At the HSEsol level, a (112̄0)-oriented ZrCaO₃ surface (R3c) (film thickness 11.3 Å) shows a calculated band gap of 5.24 eV.